Calculated properties

AlN(10-10) with 1 ML OH atop surface Al and 1 ML H atop surface N (one per site), band of the N-H stretch of weakly hydrogen-bonded NH bonded to three Al (the higher in wavenumber of 2 such; one mode per cell) at the reacting site after the step O-H* + MoO2Cl2 → O-MoO2Cl* + HCl, 0.9 nm² cell / r²SCAN+rVV10 (remark: the product may have lower forms) / harmonic wavenumber: 3384 cm-1 / harmonic vibrational frequency upon H-to-D isotopic substitution: 2469 cm-1
reaction [WO2(HPO4)(OH)(H2O)2]⁻ + H3PO4 ⇌ [WO2(H2PO4)2(OH)(H2O)]⁻ + H2O in aqueous solution, ligand, in any protonation state: phosphate / ωB97M-V/SMD//B3LYP-D4 with no outer waters (remark: not checked against measurements, and ωB97M-V/SMD's mean absolute error on binding constants is 9.3 log units) / log K at 25 °C: 6.9 / Δ_rG⦵(25 °C): -39.4 kJ/mol
dissociation of adsorbed Ir(hfac)(CO)2 into adsorbed Ir(CF3C(O)CC(CF3)O)(CO)2 and adsorbed H on Ir(111) carrying 23.0 preadsorbed B atoms per nm², 1.61 nm² cell, hfac: hexafluoroacetylacetonate / harmonic transition-state theory on r²SCAN+rVV10//rev-vdW-DF2 (remark: the same calculation in rev-vdW-DF2 missed its lab check on clean surfaces' barriers; the layer has a lower arrangement that the search missed; the surface itself rearranges; the layer rearranges into a higher form than its reference, and a lower one may exist; the search may have missed a lower arrangement of the layer; may be too fast, as any rise to the separated fragments isn't counted) / log10 γ at 300 °C, γ = reaction probability per gas-surface collision: 0.0
single C adatom on the Al(100) surface / transition-state theory on RPBE (remark: the same calculation in r2SCAN+rVV10 missed its lab check on barriers; the prefactor is assumed, and may be tenfold off) / single-path hopping rate in the most favorable direction at 25 °C: 67 s⁻¹ / single-path hopping rate in the most favorable direction at 100 °C: 13000 s⁻¹ / single-path hopping rate in the most favorable direction at 250 °C: 6.1e+06 s⁻¹ / single-path hopping rate in the most favorable direction at 400 °C: 1.9e+08 s⁻¹
rutile germanium(IV) oxide (space group P42/mnm), K dopant on a Ge site, in the growth that favours it most, with chemical potentials relative to the elements of -3.05 eV for K and -3.25 eV for Ge / r²SCAN with HSE06 band edges (remark: not converged with the cell's size; not checked against measurements) / formation energy (charge -3, Fermi level at VBM): 15.70 eV
α-Al2O3(0001) hydroxylated to 15.3 bridging OH/nm², reaction O-H* + O-Ta(NtBu)(NEt2)2* → (O)2Ta(NtBu)(NEt2)* + HNEt2 (later ligand exchange; following O-H* + Ta(NtBu)(NEt2)3 → O-Ta(NtBu)(NEt2)2* + HNEt2; the grafted Ta is bonded to one O and two OH of the surface), 1.37 nm² cell / HSE06-D3(BJ)//r²SCAN+rVV10 (remark: r2SCAN+rVV10 missed its lab check on barriers) / E_TS − E_IS (activation barrier from the start of the path): 0.14 eV / reverse barrier from the adsorbed products: 0.03 eV
out-diffusion of phosphorus at the (10-10) face of ruthenium, 1.4 P atoms/nm², from its most stable site 2.15 to 4.3 Å deep to that on the surface / BEEF-vdW on rescaled rev-vdW-DF2 geometries (remark: not checked against measurements; metastable, as a structure with a displaced host atom lies over 1 eV lower; the saddle leads to a state with a displaced host atom; not the effective barrier, as the route passes a lower minimum that would trap the atom) / saddle-point energy relative to the initial site, ZPE not included: 0.00 eV
hafnium zirconate (HfZrO4) (space group Pc), complex of H in an interstitial position and a F dopant on an O site, on the O site with 1 Hf + 2 Zr neighbours at a mean 2.11 Å, net spin 1 μB at charge -1 and 0 μB at charge -2 / HSE06 (remark: one charge is never the lowest (negative U); the host also self-traps holes; such energies were too low in their lab check) / vertical emission energy for radiative hole capture at charge state -2: 3.67 eV